{"compound": "zinc-blende GaP", "system": "hydrogen interstitial, charge +1, C3v symmetry, local vibrational mode: the 2nd highest of 4, 2-fold degenerate", "method": "DFT (r2SCAN)", "kinetic energy fraction of the mode localized on a Ga atom near the defect": 0.02}
{"compound": "bixbyite Y2O3", "system": "silicon on the yttrium site neighboring a vacancy on the oxygen sublattice, charge +1, C1 symmetry, local vibrational mode: the highest of 3", "method": "DFT (r2SCAN)", "proportion of the vibrational mode's kinetic energy localised on the silicon of the defect": 0.29, "fraction of the mode's kinetic energy on an O atom 1.73 Å from the defect's Si (larger fraction of 2 such atoms)": 0.23, "KE(O)/KE(mode) for O at 1.73 Å from defect Si (lower ratio of 2 such atoms)": 0.21, "kinetic energy fraction of the mode localized on an O atom near the defect": 0.02, "displacement angle θ relative to ⟨110⟩ (defect Si) [deg]": 11}
{"compound": "wurtzite GaN", "system": "magnesium on the gallium site neighboring manganese on the gallium site, charge -1, Cs symmetry, local vibrational mode: the 2nd highest of 4, in a phonon gap", "method": "DFT (r2SCAN)", "proportion of the vibrational mode's kinetic energy localised on the magnesium of the defect": 0.40, "fractional contribution of a nearby gallium atom to the kinetic energy of the mode (greater of 2 such contributions)": 0.09, "modal KE fraction (nearby Ga, lower value of 2)": 0.09, "normalized kinetic energy distribution (KED) weight in the mode for a neighboring N atom 2.02 Å away from the defect's Mg": 0.03, "normalized kinetic energy distribution (KED) weight in the mode for a neighboring N atom 2.03 Å away from the defect's Mg": 0.03, "tilt of the defect Mg atom's oscillation direction away from the c-axis [deg]": 88}
{"compound": "zinc-blende AlAs", "space_group": "F-43m", "system": "C on As's site next to O on As's site, charge 0, Cs symmetry, local vibrational mode: the 10th highest of 12 found about its light atoms, mostly of atoms other than the defect's C and O, in a phonon gap", "method": "DFT (r2SCAN)", "remark": "further local modes may be missing", "normalized kinetic energy distribution (KED) weight in the mode for a neighboring Al atom 2.05 Å away from the defect's C": 0.23, "fraction of the mode's kinetic energy on an Al atom 2.04 Å from the defect's C (larger fraction of 2 such atoms)": 0.21, "proportion of the vibrational mode's kinetic energy localised on the carbon of the defect": 0.08, "fractional contribution of a nearby arsenic atom to the kinetic energy of the mode (greater of 2 such contributions)": 0.07, "normalized kinetic energy distribution (KED) weight in the mode for a neighboring Al atom 1.95 Å away from the defect's C": 0.06, "KE(Al)/KE(mode) for Al at 2.04 Å from defect C (lower ratio of 2 such atoms)": 0.05}
{"compound": "HfZrO4", "space_group": "Pc, No. 7", "system": "carbon on the oxygen site neighboring strontium on the hafnium site, polar orthorhombic phase, Hf and Zr in alternate (001) planes, charge -1, at a 3-fold site of O, C1 symmetry, local vibrational mode: the 2nd highest of 2, an asymmetric Hf-C-Zr stretch", "method": "DFT (r2SCAN)", "remark": "may lie within the host's longitudinal optical band", "proportion of the vibrational mode's kinetic energy localised on the carbon of the defect": 0.66, "fractional contribution to the mode kinetic energy from a Zr neighbour 2.17 Å away from the C of the defect": 0.02}
{"compound": "cubic Sc2O3", "system": "nitrogen on the oxygen site, charge +2, C1 symmetry, local vibrational mode: the only one, mainly a stretch of O-N", "method": "DFT (r2SCAN)", "proportion of the vibrational mode's kinetic energy localised on the nitrogen of the defect": 0.55, "normalized kinetic energy distribution (KED) weight in the mode for a neighboring O atom 1.38 Å away from the defect's N": 0.45, "displacement angle θ relative to ⟨110⟩ (defect N) [deg]": 6}
{"compound": "C", "space_group": "Fd-3m, No. 227", "system": "carbon self-interstitial, charge -2, Cs symmetry, local vibrational mode: the highest of 3 found about its light atoms, mainly a stretch of C-C", "method": "DFT (r2SCAN)", "remark": "the structure may be metastable in r2SCAN", "E_kin(atom)/E_kin(mode) for one C at 1.33 Å from the defect C": 0.62, "proportion of the vibrational mode's kinetic energy localised on the carbon of the defect": 0.27, "kinetic energy fraction of the mode localized on a C atom near the defect": 0.10, "displacement angle θ relative to ⟨100⟩ (defect C) [deg]": 14}
{"compound": "cubic GaAs", "system": "nitrogen on the arsenic site neighboring silicon on the gallium site, charge -1, Cs symmetry, local vibrational mode: the 4th highest of 5", "method": "DFT (r2SCAN)", "KE(As)/KE(mode) for As at 2.59 Å from defect Si (lower ratio of 2 such atoms)": 0.02, "displacement angle θ relative to ⟨111⟩ (defect Si) [deg]": 11}
{"compound": "4H-SiC", "system": "carbon-on-silicon antisite neighboring vanadium on the silicon site, 4H polytype, charge -1, C1 symmetry, local vibrational mode: the highest of 5 found about its light atoms, mostly of atoms other than the defect's C, in a phonon gap", "method": "DFT (r2SCAN)", "remark": "the defect has a further local mode, which wasn't calculated", "E_kin(atom)/E_kin(mode) for one C at 1.67 Å from the defect C": 0.15, "kinetic energy fraction of the mode localized on a C atom near the defect": 0.13, "E_kin(atom)/E_kin(mode) for one C at 1.69 Å from the defect C": 0.12, "E_kin(atom)/E_kin(mode) for one C at 1.70 Å from the defect C": 0.03, "proportion of the vibrational mode's kinetic energy localised on the carbon of the defect": 0.02, "E_kin(atom)/E_kin(mode) for one C at 1.61 Å from the defect C": 0.02}
{"compound": "w-AlN", "system": "scandium on the aluminum site neighboring the nitrogen self-interstitial, charge +2, C1 but nearly Cs symmetry, local vibrational mode: the only one, mainly a stretch of N-N", "method": "DFT (r2SCAN)", "proportion of the vibrational mode's kinetic energy localised on the nitrogen of the defect": 0.50, "normalised kinetic energy distribution (KED) weight in the mode for a neighbouring N atom 1.19 Å away from the defect's N": 0.49, "tilt of the defect N atom's oscillation direction away from the c-axis [deg]": 90}
{"compound": "cubic BAs", "space_group": "F-43m", "system": "Be on B's site next to interstitial H, charge 0, Cs symmetry, local vibrational mode: the highest of 5, mainly a stretch of Be-H", "method": "DFT (r2SCAN)", "proportion of the vibrational mode's kinetic energy localised on the hydrogen of the defect": 0.93, "proportion of the vibrational mode's kinetic energy localised on the beryllium of the defect": 0.07, "displacement angle θ relative to ⟨100⟩ (defect H) [deg]": 18}
{"compound": "periclase (MgO)", "system": "nitrogen on the oxygen site neighboring sodium on the magnesium site, charge +4, Cs symmetry, local vibrational mode: the 2nd highest of 3", "method": "DFT (r2SCAN)", "fractional contribution to the mode kinetic energy from a Mg neighbour 2.23 Å away from the N of the defect": 0.02, "displacement angle θ relative to ⟨110⟩ (defect N) [deg]": 0}
{"compound": "BN", "space_group": "F-43m, No. 216", "system": "boron self-interstitial, charge -1, Cs but nearly C2v symmetry, local vibrational mode: the 2nd highest of 3, mostly of atoms other than the defect's B", "method": "DFT (r2SCAN)", "normalized kinetic energy distribution (KED) weight in the mode for a neighboring N atom 1.32 Å away from the defect's B": 0.54, "fractional contribution of a nearby boron atom to the kinetic energy of the mode (greater of 2 such contributions)": 0.22, "modal KE fraction (nearby B, lower value of 2)": 0.15, "proportion of the vibrational mode's kinetic energy localised on the boron of the defect": 0.03}
{"compound": "zinc-blende InP", "space_group": "F-43m", "system": "O on P's site next to P on In's site, charge +1, C3v symmetry, local vibrational mode: the 5th highest of 7 found about its light atoms, in a phonon gap", "method": "DFT (r2SCAN)", "remark": "further local modes may be missing", "proportion of the vibrational mode's kinetic energy localised on the oxygen of the defect": 0.80, "proportion of the vibrational mode's kinetic energy carried by an In neighbour 2.17 Å away from the O of the defect (greatest share of 3 such neighbours)": 0.04, "mode kinetic energy fraction on In at 2.17 Å from the defect O atom (2nd highest value among 3 such neighbors)": 0.04, "proportion of the vibrational mode's kinetic energy localised on the phosphorus of the defect": 0.03, "kinetic energy distribution (KED) fraction for the 3rd most contributing of 3 In atoms located 2.17 Å from the defect O": 0.03, "displacement angle θ relative to ⟨111⟩ (defect O) [deg]": 0}
{"compound": "β-Ga2O3", "space_group": "C2/m", "system": "Be on Ga's site next to a vacancy of O, charge +1, at a 4-fold site of Ga and a 3-fold site of O, Cs symmetry, local vibrational mode: the 2nd highest of 2", "method": "DFT (r2SCAN)", "proportion of the vibrational mode's kinetic energy localised on the beryllium of the defect": 0.65, "normalized kinetic energy distribution (KED) weight in the mode for a neighboring O atom 1.58 Å away from the defect's Be": 0.12, "fraction of the mode's kinetic energy on an O atom 1.56 Å from the defect's Be (larger fraction of 2 such atoms)": 0.07, "KE(O)/KE(mode) for O at 1.56 Å from defect Be (lower ratio of 2 such atoms)": 0.06}
{"compound": "zinc-blende SiGe", "space_group": "F-43m, No. 216", "system": "tin on the germanium site neighboring the fluorine interstitial, an ordered alloy, charge +1, C1 but nearly Cs symmetry, local vibrational mode: the 3rd highest of 5 found about its light atoms, mostly of atoms other than the defect's F", "method": "DFT (r2SCAN)", "remark": "the defect has a further local mode, which wasn't calculated", "fractional contribution to the mode kinetic energy from a Si neighbour 1.68 Å away from the F of the defect": 0.47, "kinetic energy fraction of the mode localized on a Ge atom near the defect": 0.09, "proportion of the vibrational mode's kinetic energy localised on the fluorine of the defect": 0.03, "kinetic energy fraction of the mode localized on a Si atom near the defect": 0.02}
{"compound": "rhombohedral LaAlO3", "system": "hafnium on the aluminum site neighboring the hydrogen interstitial, charge +1, C1 symmetry, local vibrational mode: the 2nd highest of 4, mainly a stretch of Hf-H", "method": "DFT (r2SCAN)", "remark": "may depend on the cell's size and k-points", "proportion of the vibrational mode's kinetic energy localised on the hydrogen of the defect": 0.92, "normalized kinetic energy distribution (KED) weight in the mode for a neighboring O atom 1.54 Å away from the defect's H": 0.03, "kinetic energy fraction of the mode localized on an O atom near the defect": 0.02, "tilt of the defect H atom's oscillation direction away from the c-axis [deg]": 18}
{"compound": "α-Al2O3", "space_group": "R-3c, No. 167", "system": "carbon on the aluminum site neighboring gallium on the aluminum site, charge +2, C1 symmetry, local vibrational mode: the 2nd highest of 3", "method": "DFT (r2SCAN)", "proportion of the vibrational mode's kinetic energy localised on the carbon of the defect": 0.75, "fraction of the mode's kinetic energy on an O atom 1.30 Å from the defect's C (larger fraction of 2 such atoms)": 0.12, "KE(O)/KE(mode) for O at 1.30 Å from defect C (lower ratio of 2 such atoms)": 0.10, "tilt of the defect C atom's oscillation direction away from the c-axis [deg]": 90}
{"compound": "romarchite (SnO)", "system": "potassium on the tin site neighboring the hydrogen interstitial, charge 0, C1 but nearly Cs symmetry, local vibrational mode: the 2nd highest of 3, a bend or wag of H across its bond to O", "method": "DFT (r2SCAN)", "remark": "the structure may be metastable in r2SCAN", "proportion of the vibrational mode's kinetic energy localised on the hydrogen of the defect": 0.99, "tilt of the defect H atom's oscillation direction away from the c-axis [deg]": 89}
{"compound": "bixbyite In2O3", "space_group": "Ia-3", "system": "Mg on In's site next to Si on In's site, charge 0, C1 symmetry, local vibrational mode: the highest of 6 found about its light atoms, mainly a stretch of O-Si", "method": "DFT (r2SCAN)", "remark": "the structure may be metastable in r2SCAN; further local modes may be missing", "proportion of the vibrational mode's kinetic energy localised on the silicon of the defect": 0.47, "normalized kinetic energy distribution (KED) weight in the mode for a neighboring O atom 1.67 Å away from the defect's Si": 0.34, "normalized kinetic energy distribution (KED) weight in the mode for a neighboring O atom 1.69 Å away from the defect's Si": 0.07, "normalized kinetic energy distribution (KED) weight in the mode for a neighboring O atom 1.70 Å away from the defect's Si": 0.04, "displacement angle θ relative to ⟨111⟩ (defect Si) [deg]": 13}
{"compound": "2H-MoS2", "space_group": "P63/mmc", "system": "O on S's site next to O on S's site, 2H polytype, at the measured lattice, charge 0, D3h symmetry, local vibrational mode: the highest of 4, shared by the defect's O and O", "method": "DFT (r2SCAN)", "fraction of the mode's kinetic energy on one of the two O atoms of the defect": 0.49, "proportion of the vibrational mode's kinetic energy carried by the other atom of the defect's O pair": 0.49, "angle of the mode eigenvector to the crystallographic c axis at one of the defect's two oxygen atoms [deg]": 0}
{"compound": "hexagonal La2O3", "system": "vacancy on the lanthanum sublattice neighboring the hydrogen interstitial, charge -2, C1 but nearly Cs symmetry, local vibrational mode: the highest of 3, mainly a stretch of O-H", "method": "DFT (r2SCAN)", "proportion of the vibrational mode's kinetic energy localised on the hydrogen of the defect": 0.94, "normalized kinetic energy distribution (KED) weight in the mode for a neighboring O atom 0.97 Å away from the defect's H": 0.06, "tilt of the defect H atom's oscillation direction away from the c-axis [deg]": 73}
{"compound": "zinc-blende ZnSe", "space_group": "F-43m", "system": "P on Se's site, charge -1, Td symmetry, local vibrational mode: the only one, 3-fold degenerate", "method": "DFT (r2SCAN)", "proportion of the vibrational mode's kinetic energy localised on the phosphorus of the defect": 0.79, "squared amplitude of the normalized mass-weighted eigenvector on a Zn atom 2.29 Å from the defect P, largest of 4 such values": 0.05, "fraction of the mode's kinetic energy on a Zn atom 2.29 Å from the defect's P atom (2nd largest fraction among 4 such atoms)": 0.05, "fraction of the mode's kinetic energy on a Zn atom 2.29 Å from the defect's P atom (3rd largest fraction among 4 such atoms)": 0.05, "mode KE fraction on one Zn at 2.29 Å from defect P (4th highest of 4 values)": 0.05}
{"compound": "diamond-cubic Ge", "space_group": "Fd-3m", "system": "N on Ge's site next to Sn on Ge's site, at the measured lattice, charge 0, C3v symmetry, local vibrational mode: the 2nd highest of 2, 2-fold degenerate", "method": "DFT (r2SCAN)", "proportion of the vibrational mode's kinetic energy localised on the nitrogen of the defect": 0.88, "squared amplitude of the normalized mass-weighted eigenvector on a Ge atom 2.11 Å from the defect N, largest of 3 such values": 0.03, "fraction of the mode's kinetic energy on a Ge atom 2.11 Å from the defect's N atom (2nd largest fraction among 3 such atoms)": 0.03, "fraction of the mode's kinetic energy on a Ge atom 2.11 Å from the defect's N atom (3rd largest fraction among 3 such atoms)": 0.03}
{"compound": "zircon (ZrSiO4)", "system": "nitrogen on the oxygen site neighboring phosphorus on the silicon site, charge -2, Cs symmetry, local vibrational mode: the highest of 3, mainly a stretch of P-N", "method": "DFT (r2SCAN)", "remark": "may lie within the host's longitudinal optical band", "proportion of the vibrational mode's kinetic energy localised on the nitrogen of the defect": 0.56, "proportion of the vibrational mode's kinetic energy localised on the phosphorus of the defect": 0.23, "normalized kinetic energy distribution (KED) weight in the mode for a neighboring O atom 2.48 Å away from the defect's N": 0.03, "tilt of the defect N atom's oscillation direction away from the c-axis [deg]": 4}
{"compound": "HfO2", "space_group": "Pca21", "system": "N on O's site next to N on O's site, charge +3, at a 3-fold site of O and a 4-fold site of O, C1 symmetry, local vibrational mode: the only one, mainly a stretch of N-N", "method": "DFT (r2SCAN)", "fraction of the mode's kinetic energy on one of the two N atoms of the defect": 0.52, "proportion of the vibrational mode's kinetic energy carried by the other atom of the defect's N pair": 0.48}
{"compound": "wurtzite ZnO", "space_group": "P63mc", "system": "Al on Zn's site next to Sn on Zn's site, charge +1, Cs symmetry, local vibrational mode: the highest of 7, mainly a stretch of O-Al", "method": "DFT (r2SCAN)", "remark": "the structure may be metastable in r2SCAN", "normalized kinetic energy distribution (KED) weight in the mode for a neighboring O atom 1.76 Å away from the defect's Al": 0.63, "proportion of the vibrational mode's kinetic energy localised on the aluminum of the defect": 0.30, "tilt of the defect Al atom's oscillation direction away from the c-axis [deg]": 25}